crystal; symmetry; functional; result
CaAgZn; Ima2; r2SCAN; "average Bader charge of Ca 1.38 e; average Bader charge of Ag -0.85 e; average Bader charge of Zn -0.53 e"
As2La4SSi; P2/m; r²SCAN+rVV10; "average Bader charge of La 1.63 e; average Bader charge of Si -1.74 e; average Bader charge of As -1.67 e; average Bader charge of S -1.43 e"
6H-perovskite Ba3CaO9Sb2; -; r2SCAN; "average Bader charge of Ba 1.62 e; average Bader charge of Ca 1.59 e; average Bader charge of Sb 2.97 e; average Bader charge of O -1.38 e"
Pd4TiZn3; I4/mmm; r2SCAN; "average Bader charge of Ti 1.53 e; average Bader charge of Pd -0.65 e; average Bader charge of Zn 0.35 e"